Simulation summary

transition-state theory on rev-vdW-DF2//r2SCAN+rVV10 run on clean Ru(0001), reaction CoCp2 → C10H9Co* + H* (by C-H scission; CoCp2 = bis(cyclopentadienyl)cobalt) at a full inhibitor layer of (dimethylamino)trimethylsilane (bound by SiMe3(NMe2) → SiC5H14N* + ½ H2; 1.9 per nm²), less one molecule per cell,, cell footprint 1.57 nm², gas pressure set to 10 Pa (remark: not checked against measurements; an unconfirmed saddle; assumes that the H is carried off; with estimated vibrations) finished: log10 of the net rate per site in s⁻¹, ignoring competing reactions (150 °C) = 4.3, log10 of the net rate per site in s⁻¹, ignoring competing reactions (250 °C) = 4.2, log10 of the net rate per site in s⁻¹, ignoring competing reactions (350 °C) = 4.2
transition-state theory on ωB97M-V//r2SCAN+rVV10 run on a-HfO2 with an OH site density of 6.7 sites/nm², H2O adsorbed on a full inhibitor layer of butanoic acid (bound by nPrCOOH + OH* → C4H7O2* + H2O; 5.0 per nm²), A = 1.19 nm² per cell (remark: r2SCAN+rVV10 missed its lab check on layers' densities and losses; one patch of a glass that a learned potential made) finished: Arrhenius activation energy of molecular desorption (250 °C) = 0.75 eV, log10 of the rate constant of molecular desorption in s⁻¹ (150 °C) = 7.7, log10 of the rate constant of molecular desorption in s⁻¹ (250 °C) = 9.4, log10 of the rate constant of molecular desorption in s⁻¹ (350 °C) = 10.6, log10 of the rate constant of molecular desorption in s⁻¹ (450 °C) = 11.4
transition-state theory on r2SCAN+rVV10 run on TiN (100), bare, reaction Mo(cht)(CO)3 → C10H7MoO3* + H* (by C-H scission, on the surface's metal atoms; Mo(cht)(CO)3 = tricarbonyl(cycloheptatriene)molybdenum) at a full inhibitor layer of 3-hexyne (bound by hexyne → C6H9* + ½ H2; 2.8 per nm²), cell footprint 1.78 nm², gas pressure set to 10 Pa (remark: not checked against measurements; a product has no bond to the surface, and might desorb; with estimated vibrations) finished: log10 of the reverse rate constant in s⁻¹ (250 °C) = -2.2
r2SCAN+rVV10 run on clean W(110), reaction Mo(NtBu)2(NMe2)2 → Mo(NtBu)(NMe2)2* + NtBu* (Mo(NtBu)2(NMe2)2 = bis(tert-butylimido)bis(dimethylamido)molybdenum) at a full inhibitor layer of aniline (bound by aniline → C6H6N* + ½ H2; 2.7 per nm²), less one molecule per cell,, A = 1.48 nm² per cell (remark: not checked against measurements) finished: reaction energy (from the separated reactants to the adsorbed products) = -1.67 eV
rev-vdW-DF2//r2SCAN+rVV10 run on clean Cu(111), reaction [C2H3O2]* + HfCp2Me2 → Me* + [C2H3O2]Hf(C5H5)2Me* (HfCp2Me2 = bis(cyclopentadienyl)dimethylhafnium) at a full inhibitor layer of acetic acid (bound by AcOH → C2H3O2* + ½ H2; 6.7 per nm²), A = 1.48 nm² per cell (remark: not checked against measurements; a product has no bond to the surface, and might desorb) finished: reaction energy (from the separated reactants to the adsorbed products) = -0.55 eV
r2SCAN+rVV10 run on amorphous SiO2 with 4.1 OH per nm², reaction O-H* + Si(NCO)4 → O-Si(NCO)3* + HNCO at a full inhibitor layer of (dimethylamino)trimethylsilane (bound by SiMe3(NMe2) + H* → SiC3H9* + C2H7N; 2.8 per nm²), 1.45 nm² cell (remark: not checked against measurements; one patch of a glass that a learned potential made; the slab has a lower form) finished: transition-state energy (relative to the separated reactants) = 1.90 eV, activation barrier (from the adsorbed state) = 2.69 eV, shift of the transition-state energy by the inhibitor (inhibited less uninhibited surface, each at its best site) = 1.67 eV, reaction energy (from the separated reactants to the adsorbed products) = -0.12 eV, reaction energy (from the separated reactants to the separated products) = 0.30 eV
HSE06-D3(BJ)//r2SCAN+rVV10 run on NH2/H-terminated Si(100)-(2×1) (one of each per dimer, all NH2 on the same side of the dimer row), reaction N-H* + RuO4 → N-RuO3(OH)*, A = 1.18 nm² per cell (remark: r2SCAN+rVV10 missed its lab check on barriers; a lower, reacted state exists; an electron probably moves on adsorption; its electronic state is in doubt) finished: activation barrier (from the adsorbed state) = 0.95 eV
transition-state theory on rev-vdW-DF2//r2SCAN+rVV10 run on NH2/NH-terminated amorphous Si3N4 (4.3 NH2/nm², 4.3 NH/nm²), reaction [C6H5O]* + HfCl4 → Cl* + [C6H5O]HfCl3 at a full inhibitor layer of phenol (bound by phenol → C6H5O* + H*; 1.7 per nm²), cell footprint 1.16 nm², gas pressure set to 10 Pa (remark: not checked against measurements; its edge-sharing tetrahedra may be unusually reactive; one patch of a glass that a learned potential made; the slab has a lower form; with estimated vibrations) finished: log10 of the net rate per site in s⁻¹, ignoring competing reactions (150 °C) = -10.5, log10 of the net rate per site in s⁻¹, ignoring competing reactions (250 °C) = -6.0, log10 of the net rate per site in s⁻¹, ignoring competing reactions (350 °C) = -3.9